DFT results

Formula, Symmetry, Theory, Energy of mixing from Nb2IrCo3 and Nb2RuCo3 in the R-3m structure [meV/atom]
Nb4RuIrCo6, P2/m, SevenNet-l3i5 (machine-learned potential), -0.648